[r²SCAN+rVV10] Rb₂AuP (Cmcm): magnetic moment = 0.00 μ_B/atom
[PBE] Na3(OH)2Br (P21/m): magnetic moment = 0.00 μ_B/atom